Computed values

| formula | symmetry | case | method | remark | result |
|---|---|---|---|---|---|
| C15 HfNi2 | #227 | r2SCAN-relaxed structure | PBEsol + Boltzmann transport with a constant mean free path | the same calculation in r2SCAN missed its lab check; the mean Hall coefficient's sign depends on the scattering that is assumed | ordinary Hall coefficient R_0 in the weak-field limit at 295 K (negative for electron-like carriers) 0.936 ×10⁻¹⁰ m³/C |
| hydroxylated monoclinic HfO2(-111), with 2.3 terminal OH, 2.3 bridging OH and 2.3 H2O per nm² | - | etch step *Hf + *OH + HF(g) + HF(g) → *Hf-F + HF(g) + H2O(g) (HF turning OH into H2O, with a second HF as the proton's relay), 1.31 nm² cell | rev-vdW-DF2//r2SCAN+rVV10 | not checked against measurements; a barrierless path may exist; a higher saddle may lie on the way; a lower path may exist; the saddle covers only a later part of the step | forward activation energy, relative to the initial state (IS) 0.05 eV; TS energy relative to separated reactants -2.11 eV |
| Al3Sc | - | B step (close-packed, with a triangular microfacet) on the (111) surface, L12 structure, unreconstructed, one layer high, from the vicinal (221) surface with terraces 8.3 Å wide, lowest-energy edge termination in PBEsol at midway chemical potentials, whose least coordinated atom is Sc with 7 neighbours, with 0.33 more Sc atoms per period than the crystal and its terraces would have | DFT (PBEsol) | the same calculation in r2SCAN+rVV10 missed its lab check | formation energy per step period at the center of the chemical potential range bounded by the pure elements 626 meV; ledge energy per unit length at the centre of the chemical potential window set by the pure elements 108.6 meV/Å; step formation energy per period in the Al-rich limit (μ_Al of pure Al) 939 meV; step formation energy per period in the Sc-rich limit (μ_Sc of pure Sc) 312 meV |
| Ti(CH2)(CH3)(ads) → Ti(CH3)(ads) + CH2(ads) on C49-TiSi2(021) (Si termination, a < c < b) | - | - | r2SCAN+rVV10//rev-vdW-DF2 | this method puts whole depositions too far uphill | reaction energy E_rxn, non-interacting separate adsorbates 0.05 eV |
| SiF3CH3(ads) on NiSi(111) with Ni/Si termination | - | - | optB88-vdW//rev-vdW-DF2 | the same calculation in rev-vdW-DF2 missed its lab check on binding energies | Gibbs adsorption energy within the harmonic approximation at 200 °C and 10 Pa 0.73 eV; Gibbs adsorption energy within the harmonic approximation at 300 °C and 10 Pa 0.95 eV; Gibbs adsorption energy within the harmonic approximation at 400 °C and 10 Pa 1.17 eV |
| bare Cu2O(111) | - | ordered monolayer of the thiol C6H5F9S (R-SH → RS* + H*, R = 1H,1H,2H,2H-perfluorohexyl, H* on a surface anion), 3.23 molecules per nm², 1 per cell | r2SCAN+rVV10 on rev-vdW-DF2 geometries | this kind of calculation missed its lab check; such changes were mostly too negative; a non-stoichiometric surface may be more stable; includes a rearrangement of the surface | ΔΦ (vacuum level shift, no band bending) -0.62 eV |
| (La, Al) co-substituted perovskite SrTiO3 (1 La on Sr sites and 1 Al on Ti sites per 4 formula units) | - | lowest arrangement found, (001) film clamped to the lattice of LaNiO3, space group P2, pseudocubic axes a ≤ b | PBEsol on r2SCAN+rVV10 geometries | not checked against measurements; for one orientation of the dopants | site-averaged aa component of the O Born effective charge tensor -2.91 e; mean Born charge of oxygen in the b direction -2.99 e; site-averaged BEC of O along c -2.92 e |
| amorphous phase of Si4O5N2 | - | reaction Si-N + H2O → Si-OH + H-N of one molecule with one Si-N bond, lowest located in a site search for this bond type | rev-vdW-DF2 on r2SCAN+rVV10 geometries | the same calculation in r2SCAN+rVV10 missed its lab check on reaction energies; a learned potential made the glass | reaction energy ΔE referenced to the isolated molecule and the bare glass, negative if favorable -2.07 eV |
| aqueous Sc-O scission with the HF/H3O⁺ pair as the etchant (Sc(OH)2(H2O)-OSc(OH)2(H2O) cluster for Sc2O3) | - | with 3 extra waters treated explicitly, 1 mol L⁻¹ preassembled etchant, metal first coordinates the incoming group | ωB97M-V/C-PCM//B3LYP-D4 | this method missed its lab check; the metal has fewer neighbors than in many solids, so may react far more easily than its film; the metal may hold too few waters; ωB97M-V's barriers on metals are below measured ones; forms with a further bridge, which can be much lower, were left out | free energy of activation ΔG_act (25 °C, max. rise from reactants or any prior minimum) 71.1 kJ mol⁻¹; log10 k (Eyring, per bond, k in s⁻¹, 25 °C, 1 M preassociated etchant) 0.3 |
| sapphire (aluminum(III) oxide) | - | antimony-for-aluminum substitution, charge -3, spin 1/2, about C1 symmetry, nucleus: O with 3 Al at 1.80 to 1.86 Å and 1 Sb at 2.12 Å, 2.12 Å from the atom with the most spin | HSE06 hybrid DFT | this charge is never the stable one | a_iso(¹⁷O) -63.0 MHz; oxygen-17 anisotropic hyperfine constant b, defined by A∥ = a + 2b -10.8 MHz; ¹⁷O quadrupolar coupling constant C_Q -1.85 MHz; asymmetry of the EFG tensor 0.55; ∫(ρ↑ − ρ↓) dV over the atom's Voronoi cell 0.078 electrons; s contribution to the site's PAW-sphere spin magnetisation 0.007 electrons |
| H-terminated Si(111) with one H per top-layer Si atom | - | etch step (*Si)SiH2F + HCl(g) → *SiH + SiH2ClF(g) (HCl breaking the last Si-Si back bond), 1.15 nm² supercell | ωB97M-V//r2SCAN+rVV10 | r2SCAN+rVV10 missed its lab check on barriers | intrinsic barrier from the adsorbed state 1.44 eV; TS energy relative to separated reactants 1.22 eV; barrier for the reverse step, starting from the adsorbed products 2.27 eV |
| reaction Co(CH3CH(CH2)NC(CH3)NCH(CH3)CH3)(iPr-amd)* → Co(iPr-amd)* + CH3CH(CH2)NC(CH3)NCH(CH3)CH3* on Al/Co-terminated CoAl(110) | - | iPr-amd: N,N'-diisopropylacetamidinate | optB88-vdW//rev-vdW-DF2 | this method puts whole depositions too far uphill; the program warned about an electronic state | reaction energy E_rxn, non-interacting separate adsorbates -0.77 eV |
| low-density amorphous structure of InGaZnO4 at 5.53 grams per cubic centimetre | - | O atom (of a hydroxyl; neighbours In at 2.12 Å (which has 6 O), In at 2.23 Å (5 O), In at 2.58 Å (5 O); H at 0.978 Å; 0.98 Å from the defect) at interstitial H (charge -1; as a hydroxyl; nearest metals Ga at 2.4 Å, In at 2.6 Å, In at 2.7 Å, Ga at 2.7 Å and Ga at 2.9 Å) | LAK on r2SCAN geometries | such values missed their lab check; a learned potential made the glass; metals trap two of the electrons, and in HSE06 such forms are almost never as stable as charge +1; the sign means little, as η is near 1 | ¹⁷O C_Q -5.30 MHz; asymmetry η_Q of the quadrupole coupling tensor 0.80 |
| Ga2O3 (amorphous) | - | H atom (of a hydroxyl; nearest O at 1.014 and 1.56 Å; its O has Ga at 1.90 Å (which has 4 O), Ga at 1.91 Å (5 O)) at an O vacancy holding two H (charge +2; as one H on metal and a hydroxyl; the missing O was bonded to 4 Ga; nearest metals Ga at 1.8 Å, Ga at 2.1 Å, Ga at 2.2 Å, Ga at 2.4 Å and Ga at 3.3 Å) | LAK on r2SCAN geometries | such values missed their lab check, which had only other elements; a learned potential made the glass | ²H NMR quadrupolar coupling parameter C_Q 0.153 MHz; asymmetry η_Q of the quadrupole coupling tensor 0.14 |
| bare wurtzite ZnO(10-10) | - | ordered monolayer of the thiol C8H18S (R-SH → RS* + H*, R = octyl, H* on a surface anion) | rev-vdW-DF2 | not checked against measurements; a small difference, which magnifies errors | ΔE per added molecule (2.98 → 3.98 molecules/nm², ΔE < 0 favorable) -2.2 eV; ΔE per added molecule (3.98 → 4.47 molecules/nm², ΔE < 0 favorable) -1.7 eV |
| a-InGaZnO (In:Ga:Zn = 1:4:1) | - | Ga atom (bonded to 4 O and 1 H; to 4 O without the defect; 1.66 Å from the defect) at interstitial H (charge -1; as H on metal; nearest metals Ga at 1.6 Å, Ga at 1.7 Å, Ga at 2.9 Å, Ga at 3.1 Å and Ga at 3.2 Å) | r2SCAN meta-GGA | such values missed their lab check; a learned potential made the glass; usually not the lowest form at this charge | ⁷¹Ga quadrupolar coupling constant C_Q 15.9 MHz; asymmetry η_Q of the quadrupole coupling tensor 0.17 |